First-principles data

* Pt3AuSb8 [R-3], Si at the Sb position (next to 1 Au, 2 Pt and 1 Sb), 1 in 16: DFT-PBEsol energy of substitution 0.16 eV
* La6Sn2Te3S [P-1], Sr substituting for La (next to 2 S, 1 Sn and 3 Te), 1 in 18: DFT-HSE06 (remark: doubtful: it includes the strain energy of another functional's geometry) energy of substitution 0.11 eV
* Hf6VAs2 [P31m], Ta substituting for Hf (12-fold site), 1 in 18: DFT-HSE06 (remark: doubtful: it includes the strain energy of another functional's geometry) energy of substitution -0.07 eV
* La2AuGe [P4/mmm], Pt at the Au position, 1 in 8: DFT-HSE06 energy of substitution -0.67 eV
* ScTi2Al4 [I4/mmm], W at the Ti position, 1 in 8: DFT-HSE06 energy of substitution 0.23 eV
* ordered PtS0.75Se0.75Te0.5 [P1], Ga at the Pt position (next to 5 S and 1 Se), 1 in 8: PET-OMat-S (machine-learned potential) (remark: doubtful: it includes the strain energy of another functional's geometry) energy of substitution -0.31 eV
* P2WO8 [C2/m], As at the P position (site 2 of 2), 1 in 8: BEEF-vdW (remark: doubtful: it includes the strain energy of another functional's geometry) energy of substitution 4.18 eV
* NbMoS2Se2, As at the S position (next to 1 Mo and 2 Nb) in a sheet, 1 in 12: DFT-r2SCAN energy of substitution 2.25 eV
* SrLa2S2F4 [I4/mmm], Bi at the S position, 1 in 8: r²SCAN+D3(BJ) (remark: doubtful: it includes the strain energy of another functional's geometry) energy of substitution 5.23 eV
* VW [Pm-3m], Ti at the vanadium position, 1 in 16: DFT-HSE06 energy of substitution 0.69 eV
* wurtzite-stannite Cu2HgGeS4, Si at the Ge position, 1 in 4: r²SCAN+SOC energy of substitution -0.92 eV
* δ-AuSn [P63/mmc], Ge substituting for Au, 1 in 16: DFT-PBEsol energy of substitution 0.83 eV
* Y6RhZn5 [C2/m], Au at the Zn position (next to 8 Y and 6 Zn), 1 in 15: DFT-PBEsol energy of substitution -0.99 eV
* Pd6Cu2Ge [C2/m], Ga at the Ge position, 1 in 4: SG4 (remark: doubtful: it includes the strain energy of another functional's geometry) energy of substitution -0.24 eV
* In2Ga2Al3N7 [Cm], Mg at the Al position (site 3 of 3), 1 in 6: DFT-PBEsol energy of substitution 2.94 eV
* orthorhombic perovskite scandium orthoaluminate, Ni at the Al position, 1 in 8: r²SCAN+rVV10 energy of substitution 6.06 eV
* yttrium oxytungstate (Y2WO6) [P4_2/mnm], Sr at the Y position, 1 in 8: DFT-r2SCAN energy of substitution 4.58 eV
* SnGe2As4 [P-42m], Ga at the Ge position, 1 in 8: DFT-PBEsol (remark: doubtful) energy of substitution -0.02 eV
* La2MoO5 [I4/m], Nb substituting for Mo, 1 in 4: r²SCAN+rVV10 (remark: doubtful) energy of substitution -1.57 eV
* SrAgCuSi2 [I-4m2], Pt at the Ag position, 1 in 5: DFT (LDA) (remark: doubtful: it includes the strain energy of another functional's geometry) energy of substitution -1.62 eV
* MgIn8Bi6 [R-3], Sb at the Bi position, 1 in 12: DFT-r2SCAN energy of substitution -0.16 eV
* Sr3Pt7Au2 [C2/m], Ag at the Au position, 1 in 6: DFT-PBEsol energy of substitution 0.24 eV
* Mo3S4 [R-3], Se substituting for S (3-fold site), 1 in 16: DFT-HSE06 (remark: doubtful: it includes the strain energy of another functional's geometry) energy of substitution 0.21 eV
* filled skutterudite SrPt4Ge12, Si at the Ge position, 1 in 24: PET-MAD-S 1.6 (machine-learned potential) energy of substitution -0.08 eV